{"formula": "Co8AgLi7C32O32", "sg": "R3m", "xc": "HSE", "calculated band gap [eV]": 4.68}
{"formula": "BaTiN2", "sg": "P4/nmm", "xc": "r2SCAN+rVV10", "net moment [μB/atom]": 0.00}
{"formula": "Mo2WN3", "sg": "P4/mmm", "xc": "r²SCAN", "bulk modulus [GPa]": 347}
{"formula": "CoNi16Si7O32", "sg": "P-43m", "xc": "r2SCAN+U", "volume [Å³/atom]": 9.4}